Calculated properties

We ran rSCAN on WTi2B6 (No. 166) and found that its electronic density of states near the Fermi level (within about 0.2 eV) is 0.255 states/eV per atom.
We ran PBEsol on Ga2CrSe4 (No. 164) and found that its electronic density of states near the Fermi level (within about 0.2 eV) is 0.416 states/eV per atom, its spin polarization P close to the Fermi level is 62.96 % and its largest local spin magnetic moment μ_spin is 3.900 μ_B.
We ran r²SCAN on V (Fddd) and found that its electronic density of states near the Fermi level (within about 0.2 eV) is 1.235 states/eV per atom and its average electron speed at the Fermi level is 4.027 10⁵ m/s.
We ran r²SCAN on VGeP (I4mm) and found that its electronic density of states near the Fermi level (within about 0.2 eV) is 0.397 states/eV per atom and its average electron speed at the Fermi level is 3.068 10⁵ m/s.
When Ba2N2Br (No. 15) (-0.8% uniaxial strain along [100]) is calculated with HSE06, the electronic density of states near the Fermi level (within about 0.2 eV) is 0.158 states/eV per atom, the strain energy per atom is 0.235 meV/atom and the uniaxial stress (tension positive) is -0.373 GPa.
We ran HSE06 on Pb2GeSn (No. 156) (-0.8% biaxial strain in the (0001) plane) and found that its electronic density of states near the Fermi level (within about 0.2 eV) is 0.111 states/eV per atom, its strain energy per atom is 1.232 meV/atom and its average of the two in-plane principal stresses (tension taken as positive) is -0.705 GPa.
When white tin (Sn) is calculated with PBEsol, the electronic density of states near the Fermi level (within about 0.2 eV) is 0.463 states/eV per atom, the average electron speed at the Fermi level is 12.85 10⁵ m/s, the Drude plasma energy ħω_p averaged over directions is 9.112 eV, the in-plane Drude plasma frequency is 9.427 eV, the ħω_p,c is 8.448 eV and the direction-averaged ρλ is 8.363 10⁻¹⁶ Ω m².
We ran LAK on MgPt2Al (P4/mmm) and found that its electronic density of states near the Fermi level (within about 0.2 eV) is 0.220 states/eV per atom.
We ran r²SCAN on GaInY2 (No. 38) and found that its electronic density of states near the Fermi level (within about 0.2 eV) is 0.765 states/eV per atom, its Drude plasma energy ħω_p averaged over directions is 3.229 eV and its direction-averaged ρλ is 18.03 10⁻¹⁶ Ω m².
When Al4N3P (P3m1) (at 6 GPa) is calculated with PBEsol, the electronic density of states near the Fermi level (within about 0.2 eV) is 0.098 states/eV per atom.
We ran rev-vdW-DF2 on Cu5Au3 (No. 65) (at 12 GPa) and found that its electronic density of states near the Fermi level (within about 0.2 eV) is 0.276 states/eV per atom.
We ran PBEsol on Al3Ir2Y (No. 191) and found that its electronic density of states near the Fermi level (within about 0.2 eV) is 0.559 states/eV per atom, its VRH shear modulus G is 79.96 GPa, its VRH Young's modulus is 204.5 GPa, its elastic stiffness c11 is 238.7 GPa, its elastic stiffness c12 is 89.52 GPa and its elastic stiffness c13 is 100.8 GPa.
We ran PBEsol on AuPdCuMg (No. 47) (on the lattice of MgPtPdAu) and found that its electronic density of states near the Fermi level (within about 0.2 eV) is 0.245 states/eV per atom, its average electron speed at the Fermi level is 8.008 10⁵ m/s, its Drude plasma energy ħω_p averaged over directions is 5.645 eV and its direction-averaged ρλ is 15.28 10⁻¹⁶ Ω m².
We ran WC on Cd6Ga2N (Fm-3m) (on the lattice of Mg6Ga2N) and found that its electronic density of states near the Fermi level (within about 0.2 eV) is 0.341 states/eV per atom.
When PtNO2F6 (No. 65) (at 3 GPa) is calculated with LDA, the electronic density of states near the Fermi level (within about 0.2 eV) is 0.716 states/eV per atom, the spin polarization P close to the Fermi level is -49.52 % and the largest local spin magnetic moment μ_spin is 0.420 μ_B.
When Nb4ZnGeC2 (P-6m2) is calculated with r²SCAN, the electronic density of states near the Fermi level (within about 0.2 eV) is 0.404 states/eV per atom.
When K3O4F (No. 139) is calculated with r2SCAN-L, the electronic density of states near the Fermi level (within about 0.2 eV) is 1.321 states/eV per atom.
When Al3WTa2 (No. 166) (on the lattice of Hf2WAl3) is calculated with r2SCAN+SOC, the electronic density of states near the Fermi level (within about 0.2 eV) is 0.574 states/eV per atom.
When Pt8Co (No. 139) is calculated with r²SCAN, the electronic density of states near the Fermi level (within about 0.2 eV) is 1.036 states/eV per atom, the spin polarization P close to the Fermi level is -15.34 %, the VRH shear modulus G is 87.44 GPa, the VRH Young's modulus is 235.8 GPa, the elastic stiffness c11 is 386.9 GPa and the elastic stiffness c12 is 172.5 GPa.
When MgAl5 (P-62m) (on the lattice of MgGa5) is calculated with PBEsol (remark: doubtful), the electronic density of states near the Fermi level (within about 0.2 eV) is 0.430 states/eV per atom, the Drude plasma energy ħω_p averaged over directions is 10.36 eV and the in-plane Drude plasma frequency is 10.28 eV.
When Cu7Si (No. 225) (+0.5% uniaxial strain along [110]) is calculated with r2SCAN+rVV10, the electronic density of states near the Fermi level (within about 0.2 eV) is 0.256 states/eV per atom, the strain energy per atom is 0.151 meV/atom and the uniaxial stress (tension positive) is 0.867 GPa.
When InHf3B (No. 221) is calculated with PBEsol, the electronic density of states near the Fermi level (within about 0.2 eV) is 0.492 states/eV per atom, the VRH shear modulus G is 92.12 GPa, the VRH Young's modulus is 224.5 GPa, the elastic stiffness c11 is 298.1 GPa, the elastic stiffness c12 is 50.44 GPa and the elastic stiffness c44 is 75.45 GPa.
When Hf3TaO (Pm-3m) (+4.5% uniaxial strain along [110]) is calculated with OFR2, the electronic density of states near the Fermi level (within about 0.2 eV) is 0.535 states/eV per atom, the strain energy per atom is 21.72 meV/atom and the uniaxial stress (tension positive) is 9.024 GPa.
When YAl2 (P6/mmm) (+2% biaxial strain in the (0001) plane, other dimensions held) is calculated with MS-B86bl, the electronic density of states near the Fermi level (within about 0.2 eV) is 0.424 states/eV per atom, the average electron speed at the Fermi level is 5.803 10⁵ m/s and the average of the two in-plane principal stresses (tension taken as positive) is 3.729 GPa.
We ran HSE06 on Al3Pd2Ba (No. 191) and found that its electronic density of states near the Fermi level (within about 0.2 eV) is 0.572 states/eV per atom.
We ran r²SCAN on Ir2La (No. 227) and found that its electronic density of states near the Fermi level (within about 0.2 eV) is 0.501 states/eV per atom.
We ran HSE03 on Ca3AlO (Pm-3m) (-0.5% uniaxial strain along [110]) and found that its electronic density of states near the Fermi level (within about 0.2 eV) is 0.544 states/eV per atom.
We ran BEEF-vdW on In2CoSc3 (No. 123) (-1.2% biaxial strain in the (110) plane) (remark: doubtful) and found that its electronic density of states near the Fermi level (within about 0.2 eV) is 0.469 states/eV per atom.
We ran revTPSS on GaIn4Sb5 (No. 160) and found that its electronic density of states near the Fermi level (within about 0.2 eV) is 0.043 states/eV per atom.
When Ga2ZrLuLa (No. 119) (at 4 GPa) is calculated with PBEsol, the electronic density of states near the Fermi level (within about 0.2 eV) is 0.991 states/eV per atom.
When La2BaSe3 (No. 164) is calculated with r²SCAN, the electronic density of states near the Fermi level (within about 0.2 eV) is 0.453 states/eV per atom.
When Ga2Au2ScCa (No. 164) is calculated with r²SCAN, the electronic density of states near the Fermi level (within about 0.2 eV) is 0.372 states/eV per atom.